Computed values

According to DFT (r2SCAN), CdZn$_{3}$Mg$_{2}$S$_{2}$Se$_{4}$ (P1, triclinic) (-1.5% biaxial strain in the (100) plane) has a strain-induced change in total energy of 3.751 meV atom⁻¹ and a mean biaxial stress (tension positive) of -1.719 GPa.
At the DFT (r2SCAN) level, Ga$_{3}$RuAl$_{2}$ (R$\bar{3}$m, rhombohedral) shows a ρ$_{0λ}$ along c of 19.74 10⁻¹⁶ Ω m².
At the DFT (LDA) level, Rh$_{2}$RuTa (P4/mmm, tetragonal) (remark: doubtful: it includes the strain energy of another functional's geometry) shows an enthalpy of formation of -0.47 eV per atom.
At the r2SCAN+D3(BJ) level, HfZr2TiO8 (I-42m) (+2% biaxial strain in the (001) plane, other dimensions held) shows a strain-induced change in total energy of 15.51 meV atom⁻¹ and a mean biaxial stress (tension positive) of 10.93 GPa.
According to r2SCAN+SOC, FeNiS$_{2}$ (P$\bar{4}$m2, tetragonal) has a magnetic moment per atom of 0.20 μB/atom.
At the PET-MAD-S 1.6+D3(BJ) (machine-learned potential) level, ZnHgSTe (I2$_{1}$2$_{1}$2$_{1}$, orthorhombic) shows a lowest Γ-point phonon frequency excluding acoustic modes (imaginary reported as negative) of 34.24 1/cm, an average lattice thermal conductivity at 300 K of 1.351 W/(m·K) and a direction-averaged lattice contribution to the thermal conductivity at 300 K with every element isotopically pure of 1.362 W/(m·K).
According to DFT (PBEsol), scheelite SrWO4 (I41/a) (+1.5% uniaxial strain along [110]) has a strain-induced change in total energy of 0.920 meV atom⁻¹ and a uniaxial stress (+ tensile, − compressive) of 1.348 GPa.
At the optB88-vdW level, NbPtS2Se2 (P-3m1) shows a compression modulus of 42 GPa.
At the hybrid DFT (HSE06) level, VNO (I4$_{1}$md, tetragonal) (on the lattice of NbNO) shows a calculated direct gap E$_{g}$,dir of 1.728 eV.
At the PET-OMat-S (machine-learned potential) level, Ba4Pd4Te3Se (Imm2) (+1% biaxial strain in the (010) plane) shows a mean atomic volume of 29.4 Å3/atom.
According to DFT (LDA), wurtzite CdTe (P63mc) has a lowest Γ-point phonon frequency excluding acoustic modes (imaginary reported as negative) of 27.27 1/cm.
At the PET-MAD-S 1.6+D3(BJ) (machine-learned potential) level, NaLi2Zr3Rh3Sn3 (Imm2) shows a mean atomic volume of 17.0 Å3/atom.
At the MS0 level, GaAlSe$_{5}$ (I$\bar{4}$, tetragonal) shows a mean atomic volume of 25.8 Å3/atom.
At the HISS+SOC level, AlZr$_{2}$Ti (I4/mmm, tetragonal) (on the lattice of ScZr2Al) shows a density of electronic states g(E) within roughly 0.2 eV on either side of the Fermi level of 0.622 states/eV per atom and a mean Fermi velocity ⟨v$_{F}$⟩ of 3.746 10⁵ m/s.
According to DFT (r2SCAN), ruthenium ditelluride (Pa$\bar{3}$, cubic) (at 1 GPa) has an arithmetic mean of the Voigt and Reuss shear moduli of 87.00 GPa, a Young's modulus E in the Hill approximation of 212.0 GPa, an elastic constant C$_{11}$ of 273.6 GPa, an elastic constant C$_{12}$ of 51.58 GPa and an elastic constant C$_{44}$ of 73.87 GPa.
At the DFT (r2SCAN) level, CuCaSr$_{2}$ (P4mm, tetragonal) shows a ρ(300 K) of 21.6 μΩ·cm.
According to DFT (LDA), Sc$_{4}$SiGeS$_{2}$ (I$\bar{4}$m2, tetragonal) has an enthalpy of formation of -1.48 eV per atom.
According to DFT (PBEsol), TaMgN$_{2}$ (R$\bar{3}$m, rhombohedral) has an elastic-constant Debye temperature T$_{D}$ of 625.3 K.
According to DFT (PBEsol), Ga2AlBAs4 (R3m) (remark: doubtful: the gap is so narrow that the bands may be crossed or inverted) has a calculated direct gap E$_{g}$,dir of 0.127 eV.
At the TM level, Ga$_{5}$In$_{2}$As$_{7}$ (I$\bar{4}$m2, tetragonal) (remark: doubtful: it includes the strain energy of another functional's geometry) shows an enthalpy of formation of -0.25 eV per atom.
At the DFT (r2SCAN) level, AgInSe$_{2}$ (P2/m, monoclinic) (on the lattice of YAgSe2) (remark: doubtful: the gap is so narrow that the bands may be crossed or inverted) shows a calculated direct gap E$_{g}$,dir of 0.125 eV. In the lab, unstrained AgInSe2 (chalcopyrite, I-42d) shows a band gap of 1.24 eV (direct).
According to PET-OMat-S (machine-learned potential), GaAu$_{3}$Sb$_{2}$ (I4/mmm, tetragonal) (remark: without LO-TO splitting) has a highest optical phonon frequency at Γ of 151 1/cm.
At the hybrid DFT (HSE06) level, GaCoBa$_{2}$ (R3m, rhombohedral) (+1% uniaxial strain along [11-20]) (remark: doubtful) shows a mean Fermi velocity ⟨v$_{F}$⟩ of 2.598 10⁵ m/s.
According to BEEF-vdW, RuSrTeO$_{6}$ (P312, trigonal) (-0.8% uniaxial strain along [0001]) has a mean atomic volume of 14.7 Å3/atom.